First-principles data

At the PET-OMat-S (machine-learned potential) level, a neutral Xe interstitial in Sr2CaIr [Pnma] (32-atom cell, from the pure elements) shows a ΔE_f of 2.2 eV. According to HSE06, SnCs2Cl4Br2 [I4/mmm] has a computed widest gap in the density of states around E_F of 3.485 eV and a computed energy separation between the highest filled and lowest empty states of 3.485 eV. According to LDA, As replacing S in GaInSSe [C2/m] (1 out of 6) (remark: doubtful) has a total magnetization of the cell of 0.306 μB and a maximum site-projected spin moment of 0.067 μB. At the TM level, a neutral Ti vacancy (14-fold site) in Ti4N [Cmmm] (30-atom cell, Ti-rich) (remark: doubtful: it includes the strain energy of another functional's geometry) shows a ΔE_f of 3.6 eV. At the PET-OMAD-S (machine-learned potential) level, Hg2Cd3SeTe4 [R3m] shows a volume of 33 Å^3/atom. According to PBEsol, a (110) slab of indium gallium aluminum antimonide (InGaAlSb3) [Amm2] (t_film = 8.2 Å) (remark: doubtful: the cells may differ in a second way, such as a distortion that only some of them made, so their differences needn't come from the stated change) has a DOS within ~0.2 eV of E_F of 0.322 states/eV per atom. At the r2SCAN level, Zn replacing Co in A15 CoV3 (1 out of 8) shows a DOS within ~0.4 eV of E_F of 1.021 states/eV per atom. At the r2SCAN level, yttrium scandium sulfide (YSc2S3) [P-3m1] shows a volume of 19 Å^3/atom. At the r2SCAN level, intermetallic Ag2CuIn4 [C2/m] shows a volume of 21 Å^3/atom. According to r2SCAN, BiMnCaSrO6 [Cm] has a magnetization M of 0.3 μB per atom. According to PBEsol, a (110)-oriented film of magnesium gold antimonide (MgAuSb) (film thickness ~11 Å, plane indexed on the ordered lattice, Cd replacing the outermost Mg atoms) has a DOS within ~0.2 eV of E_F of 0.246 states/eV per atom. According to HSE06, the (100) surface of Au2Cu2SnBi [I4mm] (8.4 Å film) has a computed energy band gap of 0.0 eV. According to PET-OMat-S (machine-learned potential), a neutral S vacancy in Hg3ZnS4 [P-43m] (32-atom cell, from the pure elements) has a ΔE_f of 1.4 eV. At the r2SCAN level, a (0001) slab of intermetallic Ca2Pd6Sn [P-3m1] (t_film = 11.9 Å) shows a mean nearest-neighbour (NN) spacing of 2.679 Å, a z_max − z_min of the slab's atomic positions of 9.841 Å and a closest atom–atom distance of 2.569 Å. At the PBEsol level, intermetallic CaSc4Zn5 [P4/mmm] shows a volume of 19 Å^3/atom. According to PBEsol, a neutral Ga vacancy in FeCo2Ga [P4/mmm] (32-atom cell, from the pure elements) has a ΔE_f of 3.0 eV. At the HSE06 level, Li replacing Pd (site 2 of 2) in alpha-Pd3Nb (1 out of 27) shows an energy of substitution of 0.9 eV. At the PBEsol level, Ag2Ge4As3P3 [P1] shows a volume of 22 Å^3/atom. At the r2SCAN level, Ge substituting for In in Sc3InO2 [Pmmn] (1 in 4) shows a DOS within ~0.4 eV of E_F of 0.356 states/eV per atom. At the r²SCAN+SOC level, a neutral Mo monovacancy (site 4 of 4) in intermetallic TaMo3 [P4/mmm] (Ta-rich limit, 32-atom supercell) (remark: doubtful: it includes the strain energy of another functional's geometry) shows a ΔE_f of 3.5 eV. At the r2SCAN level, the (100) surface of TaIr5 [Cmmm] (7.7 Å film) shows a surface energy per unit area of 3.4 J/m^2. At the r2SCAN level, a (11-20) slab of titanium aluminum nitride (TiAlN2) [R-3m] (t_film = 8.7 Å) shows a DOS within ~0.2 eV of E_F of 0.424 states/eV per atom. At the WC level, MgCdHf2Ti2O10 [Cm] shows a harmonic average of the effective mass of holes over crystal directions of 4.393 m0. At the PBEsol level, Co2Ni3Cu2 [I4mm] shows a volume of 11 Å^3/atom.